Simulation summary

DD-PBE0 on HSE06 geometries predicts that a pair made of a Si atom occupying an Al lattice site and a Ti atom occupying an Al lattice site in wurtzite AlN (charge 0, spin 1, about C1 symmetry, nucleus: Al with 4 N at 1.84 to 1.90 Å, 3.16 Å from the atom with the most spin) has an aluminum-27 nuclear quadrupole coupling eQV_zz/h of -3.64 MHz and a Voronoi spin population of the atom of 0.009 electrons.

PBEsol on HSE06 geometries predicts that C on Al's site next to Zn on Al's site in alpha-Al2O3 (R-3c) (charge +1, spin 1/2, about C1 symmetry, nucleus: Al with 6 O at 1.83 to 1.99 Å, 1.83 Å from the atom with the most spin) has an aluminum-27 nuclear quadrupole coupling eQV_zz/h of -4.34 MHz and a Voronoi spin population of the atom of -0.004 electrons.